| crystal | symmetry | system | theory | electron work function [eV] |
|---|---|---|---|---|
| Hf6MnBi2 | P-62m, hexagonal | (10-10) surface plane | r2SCAN | 3.8 |
| MnFe3PdB4 | P42mc, tetragonal | (110) surface plane | r2SCAN | 4.9 |
| VMn2C | Pnma | (201) surface | r2SCAN | 4.1 |
| NbVAs2 | P21/m, monoclinic | (10-1) surface plane | r2SCAN | 4.7 |
| CrTiMoO6 | P42nm, tetragonal | (110) surface plane | r2SCAN | 5.2 |
| La2Fe3CoGe4 | C222, orthorhombic | (010) surface plane | r2SCAN | 2.1 |
| MgTi4Mn2 | R-3m | (21-37) surface | r2SCAN | 3.4 |
| NiAs-type chromium monotelluride | P63/mmc, hexagonal | (20-21) surface plane | r2SCAN | 4.4 |
| VNiB | Pnma | (001) surface, no spin | r2SCAN | 4.0 |
| B2 iron rhodium | - | (211) surface plane | r2SCAN | 4.3 |
| Fe3Rh | Fm-3m, cubic | (211) surface plane | r2SCAN | 4.2 |
| V9GaSn2 | P-3c1, trigonal | (10-10) surface plane | r2SCAN | 4.2 |
| Zr2SnO2 | I4/mmm | (103) surface | r2SCAN | 3.9 |
| Nb2Mn3Al | P63/mmc, hexagonal | (11-20) surface plane | r2SCAN | 3.9 |
| Co4Pd | C2/c | (112) surface | r²SCAN+rVV10 | 4.8 |
| CaPdSn | Pnma | (101) surface | r2SCAN | 3.0 |